Calculated properties

With PET-OMAD-S (machine-learned potential), we obtain for HgMg₂Zn₂SeTe₄ (Cm) ((010) plane strained biaxially by -1%) a volume of 30 Å³/atom.
With r2SCAN, we obtain for V₅MnCo₄ (P4/mmm) (remark: doubtful) a volume of 12 Å³/atom.
Calculations on NiWSe₄ (P2/c) with r2SCAN+rVV10 yield a volume of 19 Å³/atom.
With PBEsol, we obtain for Rb₂TiBrCl₅ (I4mm) (+1.5% strain applied along the [110] axis) a volume of 28 Å³/atom.